Q: What does transition-state theory on r2SCAN+rVV10 give for a Mo monomer on W(100) (remark: this method missed its lab check on barriers; the slab's magnetism may be an artefact; the prefactor is assumed, and may be tenfold off)?
A: The exchange rate per path with a surface atom at 25 °C is 6.5e-28 s⁻¹, the exchange rate per path with a surface atom at 100 °C is 6.6e-20 s⁻¹, the exchange rate per path with a surface atom at 250 °C is 9e-11 s⁻¹ and the exchange rate per path with a surface atom at 400 °C is 1e-05 s⁻¹.

Task: estimate the transition-state theory on RPBE with PBEsol's prefactor result for a single W adatom on Ru(10-10) (remark: the same calculation in r2SCAN+rVV10 missed its lab check on barriers; the program warned about an electronic state; the slab's magnetism may be an artefact; the prefactor is assumed, and may be tenfold off).
Answer: exchange rate per path with a surface atom at 25 °C 9.4e-13 s⁻¹, exchange rate per path with a surface atom at 100 °C 7.9e-08 s⁻¹, exchange rate per path with a surface atom at 250 °C 0.032 s⁻¹ and exchange rate per path with a surface atom at 400 °C 42 s⁻¹

Q: What does transition-state theory on r2SCAN+rVV10 give for a single Sb adatom on Cu(100) (remark: this method missed its lab check on barriers; the prefactor is assumed, and may be tenfold off)?
A: The exchange rate per path with a surface atom at 25 °C is 3.2e-05 s⁻¹, the exchange rate per path with a surface atom at 100 °C is 0.081 s⁻¹, the exchange rate per path with a surface atom at 250 °C is 600 s⁻¹ and the exchange rate per path with a surface atom at 400 °C is 84000 s⁻¹.

Task: estimate the transition-state theory on PBEsol with r2SCAN+rVV10's prefactor result for a single Ru adatom on one layer of pseudomorphic Mo on Ta(110) (remark: not checked against measurements; the added element's arrangement is assumed; the prefactor is assumed, and may be tenfold off).
Answer: exchange rate per path with a surface atom at 25 °C 8.3e-07 s⁻¹, exchange rate per path with a surface atom at 100 °C 0.0043 s⁻¹, exchange rate per path with a surface atom at 250 °C 74 s⁻¹ and exchange rate per path with a surface atom at 400 °C 17000 s⁻¹

Task: estimate the transition-state theory on r2SCAN+rVV10 with PBEsol's prefactor result for a single Co adatom on Mo(110) with Co in a quarter of its top layer (remark: not checked against measurements; the added element's arrangement is assumed; the prefactor is assumed, and may be tenfold off).
Answer: exchange rate per path with a surface atom at 25 °C 1.9e-10 s⁻¹, exchange rate per path with a surface atom at 100 °C 5.6e-06 s⁻¹, exchange rate per path with a surface atom at 250 °C 0.70 s⁻¹ and exchange rate per path with a surface atom at 400 °C 470 s⁻¹

Q: What does transition-state theory on r2SCAN+rVV10 give for a Ru monomer on Au(100) (remark: this method missed its lab check on barriers; the adatom is metastable, as it's lower once it enters or rearranges the surface; the prefactor is assumed, and may be tenfold off)?
A: The exchange rate per path with a surface atom at 25 °C is 1.3e+08 s⁻¹, the exchange rate per path with a surface atom at 100 °C is 1e+09 s⁻¹, the exchange rate per path with a surface atom at 250 °C is 1.2e+10 s⁻¹ and the exchange rate per path with a surface atom at 400 °C is 4.4e+10 s⁻¹.

Task: estimate the transition-state theory on RPBE result for a W monomer on Al(111) (remark: the same calculation in r2SCAN+rVV10 missed its lab check on barriers; functionals disagree on its spin; the prefactor is assumed, and may be tenfold off; only a scale, as the barrier is under 3 kT).
Answer: exchange rate per path with a surface atom at 25 °C 3.4e+11 s⁻¹, exchange rate per path with a surface atom at 100 °C 7.5e+11 s⁻¹, exchange rate per path with a surface atom at 250 °C 2.1e+12 s⁻¹ and exchange rate per path with a surface atom at 400 °C 3.8e+12 s⁻¹

Q: What does transition-state theory on r2SCAN+rVV10 with RPBE's prefactor give for a single Ru adatom on Co(0001) with Ta in a quarter of its top layer (remark: not checked against measurements; the added element's arrangement is assumed; the prefactor is assumed, and may be tenfold off)?
A: The exchange rate per path with a surface atom at 25 °C is 1.6e-05 s⁻¹, the exchange rate per path with a surface atom at 100 °C is 0.044 s⁻¹, the exchange rate per path with a surface atom at 250 °C is 370 s⁻¹ and the exchange rate per path with a surface atom at 400 °C is 54000 s⁻¹.